Calculated properties

When NbCu2Al (space group P63/mmc) is calculated with PET-OMat-S (machine-learned potential), the bulk modulus K is 148 GPa. We ran MEAM (force field) on NiCu9 (space group Cm) and found that its bulk modulus K is 146 GPa. We ran MACE-MPA-0 (machine-learned potential) on BaHfN2O8 (space group P-3) and found that its bulk modulus K is 52 GPa. When LiIn3P2Te2 (space group P-4m2) is calculated with PET-MAD-S 1.6+D3(BJ) (machine-learned potential), the bulk modulus K is 42 GPa. We ran DFT-HSE06 on K2InGaSb2 (space group Cm) and found that its bulk modulus K is 23 GPa. When Ru2CuAl4 (space group R-3m) is calculated with SevenNet-0 (machine-learned potential), the bulk modulus K is 152 GPa. We ran DFT-PBEsol on Cd2InVAs4 (space group I-4) and found that its bulk modulus K is 60 GPa. We ran PET-OMat-S (machine-learned potential) on Cd3HgS2Se2 (space group R3m) and found that its bulk modulus K is 47 GPa. When LiMgPdPb (space group F-43m) is calculated with DFT-r2SCAN, the bulk modulus K is 69 GPa. When RhIn2 (space group Fm-3m) is calculated with DFT-PBEsol, the bulk modulus K is 108 GPa. We ran PET-OMat-S (machine-learned potential) on NbPt3 (space group Pm-3m) (on the lattice of NbIr3) and found that its bulk modulus K is 304 GPa. When Sr2AgAuBi2 (space group P-4m2) is calculated with DFT-HSE06, the bulk modulus K is 44 GPa. We ran DFT (LDA) on RbLiHgSe2 (space group I-4m2) and found that its bulk modulus K is 36 GPa. We ran SevenNet-0 (machine-learned potential) on TiCoNi2 (space group P4/mmm) and found that its bulk modulus K is 184 GPa. We ran DFT-PBEsol on Nb11Cr (space group Cmmm) and found that its bulk modulus K is 185 GPa. We ran MACE-MPA-0 (machine-learned potential) on CaPbGe2O6 (space group Fm-3m) and found that its bulk modulus K is 173 GPa. We ran PET-OMAD-S (machine-learned potential) on TiAg (space group P4/mmm) and found that its bulk modulus K is 120 GPa. We ran PET-OMat-S (machine-learned potential) on Mg2ScN (space group R-3m) (on the lattice of Mg2InN) and found that its bulk modulus K is 69 GPa. We ran DFT-r2SCAN on body-centered tetragonal tin (space group I4/mmm) and found that its bulk modulus K is 49 GPa. When it is measured, the bulk modulus is 56.65 GPa (body-centered tetragonal, high-pressure phase, extrapolated to zero pressure, diamond anvil XRD). We ran DFT-r2SCAN on Nb10Sn7 (space group P-31m) (on the lattice of Nb10Pb7) and found that its bulk modulus K is 89 GPa. We ran DFT-PBEsol on Ir3GaGe2 (space group P6/mmm) and found that its bulk modulus K is 200 GPa. We ran DFT-r2SCAN on ScAuAg (space group I4mm) and found that its bulk modulus K is 114 GPa. We ran MACE-MPA-0 (machine-learned potential) on MnPd6In (space group Cmcm) and found that its bulk modulus K is 136 GPa. We ran CAM-B3LYP on CaLa2O4 (space group Fd-3m) and found that its bulk modulus K is 97 GPa. We ran DFT-HSE06 on Zr2CoPtCu2Sn2 (space group P-4m2) and found that its bulk modulus K is 156 GPa. We ran MACE-MPA-0 (machine-learned potential) on CrRh2Pb (space group I4/mmm) and found that its bulk modulus K is 144 GPa. We ran PET-OMat-S (machine-learned potential) on TiPtSi (space group P63mc) and found that its bulk modulus K is 163 GPa. We ran CHGNet 0.3.0+D3(BJ) (machine-learned potential) on Sr3Al3Si2VO14 (space group P321) and found that its bulk modulus K is 98 GPa. We ran PET-MAD-S 1.6 (machine-learned potential) on VMoSi3C5 (space group P3m1) and found that its bulk modulus K is 212 GPa. We ran MACE-MPA-0 (machine-learned potential) on Ti4ZrFe5 (space group P4/mmm) and found that its bulk modulus K is 172 GPa. When Li2InBS4 (space group Aem2) is calculated with PET-MAD-S 1.6 (machine-learned potential), the bulk modulus K is 47 GPa. When Ca2LaYMg4Si4 (space group C2/m) is calculated with MACE-MPA-0 (machine-learned potential), the bulk modulus K is 49 GPa.